Simulation summary

compound & case & method & remark & surface density of contacts between the film's Pb and the electrode's Ir [per nm²] & minimum distance between Pb in the film and Ir in the electrode [Å] & mean contact distance d(Pb_film–Ir_electrode) [Å] \\
\hline
tetragonal (P4mm) PbTiO3(001) sandwiched between short-circuited Ir(001) electrodes & 16 cation planes thick, ending in TiO2 below and PbO above, fcc Ir strained to fit the film, abrupt single-domain model, polarized toward the top interface, at the interface that the polarization points toward & r²SCAN+rVV10 & not checked against measurements & 6.6 & 2.71 & 2.71 \\